{"compound": "OH-terminated m-HfO₂(-111) (terminal OH: 2.3 nm⁻², bridging OH: 2.3 nm⁻²)", "system": "surface Hf atom (bonded to 6 O, and to N of the adsorbate; 1.6 Å below the adsorbate-free surface's top heavy atom) beside intact adsorbed (3-aminopropyl)triethoxysilane, coverage 0.76 per nm²", "method": "PBEsol ΔSCF on r2SCAN+rVV10 geometries", "remark": "its lab check passed, but had no case like this; partly dissociated, with a bond stretched by over 18%; a bond of the surface opens; less sure for a transition metal in a compound", "Hf 4f7/2 relative binding energy (substrate line set to zero) [eV]": 0.07}